Computed values

| compound | symmetry | system | functional | remark | result |
|---|---|---|---|---|---|
| Cu3AsS4 | P-43m, No. 215 | point defect Te(Cu), 1 in 12 | DFT-LDA | doubtful: it includes the strain energy of another functional's geometry | substitution energy E_sub 2.7 eV |
| Ba2ZnBi2 | C2/c, No. 15 | point defect Sn(Bi), 1 in 12 | vdW-DF3-opt2 | doubtful: it includes the strain energy of another functional's geometry | substitution energy E_sub 0.7 eV |
| Sc6In2O | Fm-3m, No. 225 | point defect Pb(In), 1 in 8 | DFT (r2SCAN) | - | D(E) averaged from about 0.4 eV below to about 0.4 eV above EF 1.050 states/eV per atom |
| 2H-NbS2 | - | vanadium-for-Nb substitution, 1 in 8 | r2SCAN+D3(BJ) | - | spin polarisation near the Fermi level -43.44 %; largest atomic spin magnetic moment 1.398 μB |